Q: What does DFT-r2SCAN give for Ni$_8$TiSc$_3$ (R3m)?
A: The CIELAB lightness is 84, the a* value is 2, the color parameter b* is 9 and the C* is 9.